Q: What does HSE06 give for a neutral In vacancy (next to 3 As and 1 P) in In5Ga3P3As5 [Pmm2] (32-atom cell, from the pure elements) (remark: doubtful: it includes the strain energy of another functional's geometry)?
A: The formation energy is 4.38 eV.

Task: estimate the LAK result for a neutral Se-on-Mo antisite (site 1 of 2) in a sheet of WMo2Se6 (27-atom cell, from the pure elements) (remark: doubtful: it includes the strain energy of another functional's geometry).
Answer: formation energy 6.21 eV

Task: estimate the vdW-DF-cx result for the neutral calcium vacancy (V_Ca) (7-fold site) in CuCa4 [P-1] (30-atom cell, Cu-rich) (remark: doubtful: it includes the strain energy of another functional's geometry).
Answer: formation energy 1.78 eV

Task: estimate the SOGGA result for a neutral native palladium interstitial (Pd_i) in PdHf2 [Fd-3m] (24-atom cell, Hf-rich) (remark: doubtful: it includes the strain energy of another functional's geometry).
Answer: formation energy 1.18 eV

Q: What does HSE06 give for the neutral silicon vacancy (V_Si) (site 2 of 6) in SnSi6 [C2/m] (42-atom cell, Sn-rich) (remark: doubtful: it includes the strain energy of another functional's geometry)?
A: The formation energy is 3.88 eV.

Task: estimate the PBEsol result for the neutral copper vacancy (V_Cu) (next to 4 Cu, 3 Ga, 3 Sc and 1 Zr) in Ga2Cu4ZrSc [P-6m2] (32-atom cell, from the pure elements).
Answer: formation energy 1.02 eV

Q: What does PET-OMat-S (machine-learned potential) give for the neutral nickel vacancy (V_Ni) in Ni2PtRuSi8 [P-1] (36-atom cell, from the pure elements)?
A: The formation energy is 2.39 eV.

Q: What does PBEsol give for the neutral manganese vacancy (V_Mn) in GaFeMn2 [Fm-3m] (32-atom cell, from the pure elements)?
A: The formation energy is 1.03 eV.

Q: What does r2SCAN+D3(BJ)-ATM give for the neutral yttrium vacancy (V_Y) in AuCu3-type Pd3Y (32-atom cell, Pd-rich) (remark: doubtful)?
A: The formation energy is 2.09 eV.

Task: estimate the HSE06 result for a neutral Fe vacancy in YFe4Ni8 [C2/m] (26-atom cell, from the pure elements) (remark: doubtful: it includes the strain energy of another functional's geometry).
Answer: formation energy 1.26 eV

Q: What does WC give for the neutral oxygen vacancy (Vac_O) (site 2 of 3) in V2O5 [Fdd2] (28-atom cell, O-rich) (remark: doubtful: it includes the strain energy of another functional's geometry)?
A: The formation energy is 5.25 eV.

Task: estimate the PBEsol result for the neutral gallium vacancy (V_Ga) (site 3 of 4) in Ga4In3AsSb6 [Cm] (42-atom cell, from the pure elements) (remark: doubtful).
Answer: formation energy 2.04 eV